[r2SCAN] TcNi2 (012) [Immm, #71], non-spin-polarized: work function = 5.1 eV
[Boltzmann equation in r2SCAN, with Li's mass set to 23] LiGeTe2 [P-1, #2], temperature: 300, mass of: Li, mass: 23.0: mean width of the phonons, as a share of their frequency, at 300 K by the Boltzmann equation in r2SCAN, with one element's mass changed = 15.05 %